{"compound": "hydroxylated α-Al2O3(0001), with 15.3 bridging OH per nm²", "system": "Si atom (in SiH2; bonded to 2 H, and to 2 O of the surface) of the adsorbed product of the step O-H* + O-SiH3* → (O)2SiH2* + H2 (earlier: SiH3(NiPr2) binds at O-H and loses NiPr2 as HNiPr2), coverage 0.73 per nm²", "method": "PBEsol ΔSCF on r²SCAN+rVV10 geometries", "remark": "not checked against measurements; the product may have lower forms", "Si 2p3/2 photoelectron binding-energy shift ΔE_b, taking Si bonded to 3 H and N in gaseous SiH3(NiPr2) as zero [eV]": -1.00}
{"compound": "pristine Ti(0001)", "system": "Si atom (in C6H12NSi2; bonded to N and 3 C; one of 2 alike) of reacted SiMe3(NHSiMe3) (split into C6H12NSi2 (on Ti) and 7 × H (on Ti)), adsorption density 0.84 nm⁻²", "method": "RPBE ΔSCF on r²SCAN+rVV10 geometries", "remark": "not checked against measurements; other products may be lower", "core-level Si 2p3/2 binding-energy shift (relative to Si bonded to N and 3 C in gaseous SiMe3(NHSiMe3), after adding the adsorbate-free surface's work function) [eV]": -0.90}
{"compound": "fluorinated β-Ga2O3(010), with 2.9 terminal F and 8.7 bridging F per nm²", "system": "Si atom (in C3H9Si; bonded to 3 C, and to F of the surface) of reacted SiMe3Cl (split into C3H9Si (on F) and Cl (on Ga)), coverage 0.73 per nm²", "method": "HSE06 ΔSCF on r²SCAN+rVV10 geometries", "remark": "not checked against measurements; the surface is metastable, as it has a lower form; other products may be lower", "Si 2p3/2 core-level shift with respect to Si bound to 3 C and Cl in gaseous trimethylchlorosilane [eV]": 0.61}
{"compound": "fluorinated m-HfO2(-111) slab with 18.3 F atoms per nm² of surface", "system": "Si atom (bonded to 3 H and Si; 2.2 Å above the adsorbate-free surface's top heavy atom) of intact adsorbed Si2H6, adsorption density 0.76 nm⁻²", "method": "HSE06 ΔSCF on r²SCAN+rVV10 geometries", "remark": "not checked against measurements; the surface is metastable, as it has a lower form", "ΔBE(Si 2p3/2) vs. Si bonded to 3 H and Si in Si2H6(g) [eV]": -0.21}